r2SCAN ΔSCF on r2SCAN+rVV10 geometries run on NiSi(010) (clean surface, Pnma indexing, b = shortest axis), I atom (in I2Ti; bonded to Ti, and to Ni of the surface; one of 2 alike) of reacted TiI4 (split into I2Ti (on Ni and Si), I (on Si) and I (on Ni)), at a coverage of 0.89/nm² (remark: not checked against measurements; the thin slab distorts; the surface is metastable, as it has a lower form; other products may be lower) finished: core-level I 3d5/2 binding-energy shift (relative to I bonded to Ti in gaseous titanium tetraiodide, after adding the adsorbate-free surface's work function) = -2.28 eV, initial-state part of the I 3d5/2 shift (relative to I bonded to Ti in gaseous titanium tetraiodide, after adding the adsorbate-free surface's work function) = -0.18 eV, final-state (screening) part of the I 3d5/2 shift (relative to I bonded to Ti in gaseous titanium tetraiodide, after adding the adsorbate-free surface's work function) = -2.10 eV
r2SCAN (VASP) run on InSb in F-43m, O on Sb's site at the intrinsic stacking fault on (111), charge +1 finished: Bader charge of O at the site nearest the fault plane = -1.1 e, minimum O–In separation for the site nearest the fault plane = 2.218 Å, off-center displacement of O at the site closest to the fault plane = 0.70 Å, net atomic charge of O from Bader analysis, far from the fault = -1.1 e, distance from O to its nearest In neighbor in the bulk-like region far from the fault = 2.221 Å, distance of the O atom from its ideal site in the bulk-like region far from the fault = 0.63 Å
HSE06 run on H_i defect in amorphous In-Ga-Sn oxide, cation ratio In:Ga:Sn = 4:1:1, sample #2, 155 atoms (remark: a learned potential made the glass; the activation energy is too high, to judge by measurements on In-Ga-Zn oxides) finished: long-range E_m from the lowest-energy site in the +1 charge state = 1.26 eV
HSE06 run on monoclinic ZrO2 in P21/c, No. 14, Y atom occupying a Zr lattice site, charge +1, spin 1, about C1 symmetry, nucleus: O with 3 Zr at 2.07 to 2.14 Å, 5.01 Å from the atom with the most spin (remark: a lower, rearranged state exists) finished: isotropic hyperfine parameter a for ¹⁷O = -2.18 MHz, electron–nuclear dipolar coupling constant T for ¹⁷O (A∥ = A_iso + 2T) = -2.25 MHz, ¹⁷O quadrupolar coupling constant C_Q = 0.87 MHz, η_Q = 0.87, Voronoi spin population of the atom = 0.025 electrons, local s-channel spin population (PAW-sphere projection) = 0.001 electrons